First-principles data

BaAu2F8 in I422 was studied in DFT-r2SCAN, where its V_zz(Au) equals -20.9 ×10²¹ V/m² and its Au-site field-gradient asymmetry parameter equals 0.00. Within DFT-r2SCAN, PtCu5Au2 in I4/mmm is found to have a V_zz(Pt) of 1.51 ×10²¹ V/m², a Pt-site field-gradient asymmetry parameter of 0.00, a V_zz(Au) of 9.85 ×10²¹ V/m², an Au-site field-gradient asymmetry parameter of 0.00, an Au quadrupolar coupling constant C_Q (absolute value) of 130 MHz and a highest Au NQR frequency of 65.1 MHz. Pd4Pt2Sn in C2/m was studied in DFT-r2SCAN, where its V_zz(Pt) equals 2.98 ×10²¹ V/m² and its Pt-site field-gradient asymmetry parameter equals 0.50. Within r²SCAN+rVV10, K2HgHCl5 in Cmc21 is found to have a V_zz(Hg) of -34.7 ×10²¹ V/m², a Hg-site field-gradient asymmetry parameter of 0.20, a Hg quadrupolar coupling constant C_Q (absolute value) of 325 MHz and a highest Hg NQR frequency of 164 MHz. RuPt2Au in R-3m was studied in DFT-r2SCAN, where its V_zz(Au) equals 4.87 ×10²¹ V/m², its Au-site field-gradient asymmetry parameter equals 0.00, its Au quadrupolar coupling constant C_Q (absolute value) equals 64.4 MHz and its highest Au NQR frequency equals 32.2 MHz. Within r²SCAN+rVV10, Rb2Pd2Hg in R-3m is found to have a V_zz(Rb) of -2.90 ×10²¹ V/m², a Rb-site field-gradient asymmetry parameter of 0.00, a Rb quadrupolar coupling constant C_Q (absolute value) of 9.36 MHz, a highest Rb NQR frequency of 4.68 MHz, a V_zz(Pd) of 6.79 ×10²¹ V/m² and a Pd-site field-gradient asymmetry parameter of 0.00. TbIrGe in Pnma was studied in DFT-r2SCAN, where its V_zz(Ir) equals 13.9 ×10²¹ V/m², its Ir-site field-gradient asymmetry parameter equals 0.86, its Ir quadrupolar coupling constant C_Q (absolute value) equals 275 MHz and its highest Ir NQR frequency equals 153 MHz. YPtSn2 in P4/nmm was studied in DFT-r2SCAN, where its V_zz(Pt) equals -2.47 ×10²¹ V/m² and its Pt-site field-gradient asymmetry parameter equals 0.00. YScIr in Pnma was studied in DFT-r2SCAN, where its V_zz(Ir) equals -33.0 ×10²¹ V/m², its Ir-site field-gradient asymmetry parameter equals 0.12, its Ir quadrupolar coupling constant C_Q (absolute value) equals 650 MHz and its highest Ir NQR frequency equals 326 MHz. Rh4Ir4Pt in I4/mmm was studied in DFT-r2SCAN, where its V_zz(Ir) equals -2.33 ×10²¹ V/m², its Ir-site field-gradient asymmetry parameter equals 0.06, its Ir quadrupolar coupling constant C_Q (absolute value) equals 46.1 MHz and its highest Ir NQR frequency equals 23.0 MHz. Within r²SCAN+U, double perovskite Sr2NiIrO6 in P2_1/c is found to have a V_zz(Ir) of -1.31 ×10²¹ V/m², an Ir-site field-gradient asymmetry parameter of 0.32, an Ir quadrupolar coupling constant C_Q (absolute value) of 25.9 MHz and a highest Ir NQR frequency of 13.1 MHz. YPdPtZn in R3m was studied in DFT-r2SCAN, where its V_zz(Pt) equals 17.9 ×10²¹ V/m² and its Pt-site field-gradient asymmetry parameter equals 0.00.